When Os on amorphous ZrO2 is calculated with r2SCAN with HSE06 band edges (remark: a learned potential made the glass; doubtful), the E_F − E_v at the interface is 3.449 eV.

When the Ge/In0.25Al0.75As0.25P0.75 heterojunction, (110) orientation, at the in-plane lattice constant of Ge is calculated with HSE06+SOC, the valence-band offset (first layer minus the second layer) is 1.357 eV, the calculated energy gap of the first layer is 0.716 eV and the calculated energy gap of the second layer is 2.055 eV.

When a tetragonal SnF4 (001)/cubic BN (100) stack is calculated with r2SCAN+rVV10 with HSE06 band edges, the valence-band offset (film minus the substrate) is -4.34 eV and the conduction-band offset (film minus the substrate) is -4.59 eV.

We ran r2SCAN+rVV10 on cubic Al (110)/cubic Fe3Si (110) and found that its W_sep is 3.15 J/m², its shortest interfacial contact distance is 2.44 Å and its Φ(film) − Φ(substrate) is -0.64 eV.

When the β-Al0.25Ga1.75O3/β-Al1.5Ga0.5O3 heterojunction, (010) orientation, at the in-plane lattice constant of β-Al0.25Ga1.75O3 is calculated with a dielectric-dependent hybrid+SOC (remark: this method failed a lab check: barrier for holes), the valence-band offset (first layer minus the second layer) is 0.178 eV.

When TiN (001) bonded to AlF3 (01−12) is calculated with r2SCAN+rVV10 with HSE06 band edges, the E_c − E_F at the interface is 1.12 eV.

We ran r2SCAN meta-GGA on the interface between Pd3P and 6H-SiC (000-1) and found that its areal energy density of the interface is 1.09 J/m².

When Al0.125Ga0.875P/In0.25Al0.75P on GaP(001) is calculated with HSE06+SOC, the conduction-band offset (second layer minus the first layer) is -0.438 eV, the valence-band offset (first layer minus the second layer) is 0.224 eV, the calculated energy gap of the first layer is 2.230 eV and the calculated energy gap of the second layer is 2.017 eV.

We ran r2SCAN+rVV10 with HSE06 band edges on a tetragonal CdSnP2 (110)/tetragonal AlInP2 (100) [zincblende (110)] stack (remark: not checked against measurements) and found that its valence-band offset (film minus the substrate) is 0.29 eV and its conduction-band offset (film minus the substrate) is -0.70 eV.

We ran r2SCAN+rVV10 with HSE06 band edges on Fd-3m C(100) on Ia-3 Ho2O3(110) (remark: 4f levels left out) and found that its valence-band offset (film minus the substrate) is 2.06 eV and its conduction-band offset (film minus the substrate) is 1.82 eV.

When a tetragonal AgAlSe2 (101)/tetragonal MgSiAs2 (101) stack, coincidence cell 2 is calculated with r2SCAN+rVV10 (remark: this method missed its lab check), the valence-band offset (film minus the substrate) is 0.05 eV and the conduction-band offset (film minus the substrate) is 0.38 eV.

We ran r2SCAN+rVV10 with HSE06 band edges on a tetragonal ZrO2 (101)/tetragonal HfO2 (101) stack and found that its valence-band offset (film minus the substrate) is -0.09 eV and its conduction-band offset (film minus the substrate) is -0.70 eV.

When Y (0001) bonded to YF3 (001) is calculated with r2SCAN+rVV10 (remark: this method failed a lab check: a work of adhesion's change between two substrates), the W_sep is 1.25 J/m², the work of adhesion W_ad (at most 2γ_metal) is 1.25 J/m² and the wetting angle θ is 88 degrees.

We ran HSE06 with r2SCAN's spin-orbit shift on PtSe2 on WSi2N4 and found that its calculated energy gap of the bottom layer is 2.730 eV and its calculated energy gap of the top layer is 1.741 eV.

When tetragonal AgAlSe2 (101)/tetragonal InGaP2 (100) [zincblende (110)] is calculated with r2SCAN+rVV10, the W_sep is 0.72 J/m², the shortest interfacial contact distance is 2.39 Å and the dipole potential step across the interface is 0.51 eV.

When the interface between Ti5Si3 and Si (001), with interfacial S is calculated with r2SCAN with HSE06 band edges (remark: this method failed its lab check), the E_c − E_F at the interface is 0.22 eV and the E_F − E_v at the interface is 0.90 eV.